{"formula": "H-terminated Ge(100)-(2×1), one H per surface dimer atom", "case": "reaction Ge-H* + Ru(EtCp)2 → Ge-Ru(EtCp)* + EtCpH (Ru(EtCp)2 = bis(ethylcyclopentadienyl)ruthenium), 1.28 nm² cell", "xc": "r2SCAN+rVV10", "remark": "this method missed its lab check on barriers; a lower path may exist", "activation energy E_a referenced to the adsorbed state [eV]": 1.50, "TS energy relative to separated reactants [eV]": 0.84}
{"formula": "bare Cu(110) surface", "case": "reaction C4H9S* → C4H9* + S* at a full inhibitor layer of butanethiol (bound by BuSH → C4H9S* + ½ H2; 5.6 per nm²), 1.08 nm² cell", "xc": "RPBE//r2SCAN+rVV10", "remark": "r2SCAN+rVV10 missed its lab check on layers' densities and losses; other bonds change too", "energy barrier to reaction [eV]": 1.32}
{"formula": "(111)-oriented TiN terminated by a full monolayer of NH instead of the next plane of nitrogen", "case": "reaction N-H* + Hf(OtBu)4 → N-Hf(OtBu)3* + tBuOH (Hf(OtBu)4 = tetrakis(tert-butoxo)hafnium), 1.47 nm² cell", "xc": "r2SCAN+rVV10", "remark": "this method missed its lab check on barriers; the saddle covers only part of the step", "activation energy E_a referenced to the adsorbed state [eV]": 0.81, "TS energy relative to separated reactants [eV]": -0.25}
{"formula": "hydroxylated (-111) surface of monoclinic HfO2 with terminal and bridging OH coverages of 2.3 and 2.3 nm⁻², respectively", "case": "reaction O-H* + Ru(tmm)(CO)3 → O-Ru(CO)3(tmm·H)* (Ru(tmm)(CO)3 = tricarbonyl(trimethylenemethane)ruthenium), 1.31 nm² cell", "xc": "r2SCAN+rVV10", "remark": "this method missed its lab check on barriers; a lower path may exist; the adsorbed and transition states count from slightly different forms of the surface; the reference surface relaxed to a lower form; the surface rearranged as it relaxed", "activation energy E_a referenced to the adsorbed state [eV]": 1.31}
{"formula": "amorphous SiO2 with 4.1 OH per nm², carrying the product of O-H* + Mo(MeCp)(CO)2(NO) → O-Mo(CO)2(NO)* + MeCpH", "case": "reaction Mo(CO)2(NO)* + H2 → MoH(CO)2(NO)* + H* (with that H on an atom that held the fragment), 1.45 nm² cell", "xc": "rev-vdW-DF2//r2SCAN+rVV10", "remark": "not checked against measurements; one patch of a glass that a learned potential made; the slab has a lower form", "activation energy E_a referenced to the adsorbed state [eV]": 0.99, "TS energy relative to separated reactants [eV]": 0.73, "E(adsorbed products) − E(separated reactants) [eV]": 0.65}
{"formula": "bare Ru(0001) surface", "case": "reaction C8H20NSi* + H2O → SiMe2(nBu)(NMe2) + OH* at a full inhibitor layer of butyl(dimethylamino)dimethylsilane (bound by SiMe2(nBu)(NMe2) → SiC8H20N* + ½ H2; 1.9 per nm²), 1.57 nm² cell", "xc": "RPBE//r2SCAN+rVV10", "remark": "r2SCAN+rVV10 missed its lab check on layers' densities and losses", "activation energy E_a referenced to the adsorbed state [eV]": 1.06, "TS energy relative to separated reactants [eV]": 1.33, "E(adsorbed products) − E(separated reactants) [eV]": 0.39, "E(separated products) − E(separated reactants) [eV]": -1.20, "by-product desorption energy [eV]": -1.59}
{"formula": "NH2/NH-terminated amorphous Si3N4 (4.3 NH2/nm², 4.3 NH/nm²)", "case": "reaction N-H* + Ni(dmap)2 → N-Ni(dmap)* + Hdmap (Ni(dmap)2 = bis(1-dimethylamino-2-propoxo)nickel), 2.33 nm² cell", "xc": "optB88-vdW//r2SCAN+rVV10", "remark": "r2SCAN+rVV10 missed its lab check on barriers; a lower, reacted state exists; a structure isn't fully relaxed; its edge-sharing tetrahedra may be unusually reactive; its electronic state is in doubt; one patch of a glass that a learned potential made; the slab has a lower form", "activation energy E_a referenced to the adsorbed state [eV]": 1.18}
{"formula": "bare Pt(111) surface", "case": "reaction C2H5O* + H2O → EtOH + OH* at a full inhibitor layer of ethanol (bound by EtOH → C2H5O* + ½ H2; 4.2 per nm²), 1.67 nm² cell", "xc": "optB88-vdW//r2SCAN+rVV10", "remark": "r2SCAN+rVV10 missed its lab check on layers' densities and losses; other bonds change too", "activation energy E_a referenced to the adsorbed state [eV]": 1.42, "TS energy relative to separated reactants [eV]": 0.75, "E(adsorbed products) − E(separated reactants) [eV]": -0.20, "E(separated products) − E(separated reactants) [eV]": 0.65, "by-product desorption energy [eV]": 0.85}
{"formula": "bare Co(0001)", "case": "reaction HfCp2Cl2 → Hf(C5H5)2Cl* + Cl* (HfCp2Cl2 = dichlorobis(cyclopentadienyl)hafnium), 0.84 nm² cell", "xc": "RPBE//r2SCAN+rVV10", "remark": "r2SCAN+rVV10 missed its lab check on barriers; a higher saddle may lie on the way; crowded by its periodic images; the adsorbed molecule has a nearly broken bond", "activation energy E_a referenced to the adsorbed state [eV]": 0.07}
{"formula": "H-terminated Si(100)-(2×1), one H per surface dimer atom", "case": "reaction Ru(acac)2(CO)2 → Ru(acac)(CO)2* + acac* (opening one of the surface's Si-Si bonds; Ru(acac)2(CO)2 = bis(acetylacetonato)dicarbonylruthenium), 2.36 nm² cell", "xc": "r2SCAN+rVV10", "remark": "this method missed its lab check on barriers; a higher saddle may lie on the way; a lower path may exist; the saddle may be that of another motion", "activation energy E_a referenced to the adsorbed state [eV]": 1.63, "TS energy relative to separated reactants [eV]": 1.05, "maximum barrier from a local minimum on the reaction path [eV]": 1.73}
{"formula": "OH-covered wurtzite CoO(0001) (5.7 bridging OH/nm²) as a model for the native oxide on Co", "case": "reaction O-H* + RuCpEt(CO)2 → O-RuEt(CO)2* + CpH (RuCpEt(CO)2 = dicarbonyl(cyclopentadienyl)(ethyl)ruthenium), 1.40 nm² cell", "xc": "r2SCAN+rVV10", "remark": "this method missed its lab check on barriers", "activation energy E_a referenced to the adsorbed state [eV]": 1.23, "TS energy relative to separated reactants [eV]": 0.35}
{"formula": "amorphous Al2O3 with 7.2 OH per nm²", "case": "reaction C8H17S* + H2 → OctSH + H* at a full inhibitor layer of 1-octanethiol (bound by OctSH + OH* → C8H17S* + H2O; 4.5 per nm²), 1.11 nm² cell", "xc": "ωB97M-V//r2SCAN+rVV10", "remark": "r2SCAN+rVV10 missed its lab check on layers' densities and losses; one patch of a glass that a learned potential made; the slab has a lower form", "activation energy E_a referenced to the adsorbed state [eV]": 1.73, "TS energy relative to separated reactants [eV]": 1.63, "E(adsorbed products) − E(separated reactants) [eV]": 0.75, "E(separated products) − E(separated reactants) [eV]": 1.88, "by-product desorption energy [eV]": 1.13}
{"formula": "amorphous WO3 with 4.1 × 10¹⁴ OH/cm² (model of W native oxide)", "case": "reaction C6H11O* + H2O → C6H12O + OH* at a full inhibitor layer of 3-hexyne (bound by hexyne + H* → C6H11*; 2.7 per nm²), 1.46 nm² cell", "xc": "HSE06-D3(BJ)//r2SCAN+rVV10", "remark": "r2SCAN+rVV10 missed its lab check on layers' densities and losses; one patch of a glass that a learned potential made", "activation energy E_a referenced to the adsorbed state [eV]": 1.60, "TS energy relative to separated reactants [eV]": 1.28, "E(adsorbed products) − E(separated reactants) [eV]": 0.19, "E(separated products) − E(separated reactants) [eV]": 0.62, "by-product desorption energy [eV]": 0.43}
{"formula": "model Ru native oxide: disordered RuO2 overlayer on Ru(0001), 3.8 OH per nm²", "case": "reaction [C4H9O3P]H* + Ru(EtCp)2 → [C4H9O3P]Ru(EtCp)* + EtCpH (Ru(EtCp)2 = bis(ethylcyclopentadienyl)ruthenium) at a full inhibitor layer of butylphosphonic acid (bound by BuPO3H2 + OH* → PC4H10O3* + H2O; 3.8 per nm²), less one molecule per cell,, 1.57 nm² cell", "xc": "r2SCAN+rVV10", "remark": "not checked against measurements; from a constrained structure, not a true saddle; one patch of a glass that a learned potential made; the reference layer relaxed to a lower form", "activation energy E_a referenced to the adsorbed state [eV]": 2.30}
{"formula": "bare cubic TaN(100), distorted", "case": "reaction HfCp2Cl2 → Hf(C5H5)2Cl* + Cl* (HfCp2Cl2 = dichlorobis(cyclopentadienyl)hafnium), 1.54 nm² cell", "xc": "RPBE//r2SCAN+rVV10", "remark": "r2SCAN+rVV10 missed its lab check on barriers; a structure isn't fully relaxed; its electronic state is in doubt; the ideal slab's distortion is peculiar to this cell", "activation energy E_a referenced to the adsorbed state [eV]": 0.37, "TS energy relative to separated reactants [eV]": 0.30}
{"formula": "H/Si0.5Ge0.5(100)-(2×1) (two H per dimer, one on each atom)", "case": "reaction GeCl4 → GeCl3* + Cl*, 1.22 nm² cell", "xc": "rev-vdW-DF2//r2SCAN+rVV10", "remark": "r2SCAN+rVV10 missed its lab check on barriers; one random arrangement of the alloy; other bonds change too", "activation energy E_a referenced to the adsorbed state [eV]": 1.37, "TS energy relative to separated reactants [eV]": 1.06}